CsY2Ag3S5 [Cmcm] by r²SCAN -> ΔEf -1.42 eV atom⁻¹
C15H17F2NO [P-1] by r²SCAN+rVV10 -> ΔEf -0.16 eV atom⁻¹
Cs5AlH8 [I-4] by r²SCAN+rVV10 -> ΔEf -0.23 eV atom⁻¹
ZrTa2Ga [Cmcm] by r²SCAN -> ΔEf -0.32 eV atom⁻¹
C7H12AgNO3S [C2] by r²SCAN+rVV10 -> ΔEf -0.34 eV atom⁻¹
NaAcH2F6 [C2/c] by r²SCAN -> ΔEf -3.06 eV atom⁻¹
Sr2Ir4GeSb3 [P-4m2] by r²SCAN -> ΔEf -0.59 eV atom⁻¹
Ni5SiBi [P4/mmm] by r²SCAN -> ΔEf -0.07 eV atom⁻¹
C4H10N2O2 [Pnma] by r²SCAN+rVV10 -> ΔEf -0.46 eV atom⁻¹
TiSiTe3 [R-3] by r²SCAN+rVV10 -> ΔEf -0.50 eV atom⁻¹
ordered Hf1.5Zr0.5N [C2/m] by r²SCAN -> ΔEf -1.36 eV atom⁻¹
ScMgAuHg [F-43m] by r²SCAN -> ΔEf -0.60 eV atom⁻¹